| Compound | System | Functional | Remark | ¹⁷⁷Hf principal hyperfine coupling constant (smallest in magnitude) [MHz] | ¹⁷⁷Hf principal hyperfine coupling constant (middle by magnitude) [MHz] | ¹⁷⁷Hf principal hyperfine coupling constant (largest in magnitude) [MHz] |
|---|---|---|---|---|---|---|
| monoclinic hafnium oxide | (H_{i}–Ca_{Hf}) defect complex, charge 0, spin 1/2, about C1 symmetry, nucleus: Hf with 7 O at 2.07 to 2.16 Å, 2.07 Å from the atom with the most spin | HSE06 | this charge is never the stable one; the isotropic part lacks core polarization | -21.1 | -23.4 | -24.0 |